DFT results

formula  system  functional  remark  transition level above valence band of 4H-SiC (+2/+1) [eV]
C vacancy with added 4 H near the interface of nitrided SiO2 on the polar faces of 4H-SiC  3.8 Å into the 4H-SiC from interface 1, the Si face, (0001), of 4H-SiC against nitrided SiO2  r²SCAN  one site in one model; a metastable level in HSE06; the same calculation in HSE06 missed its lab check  1.06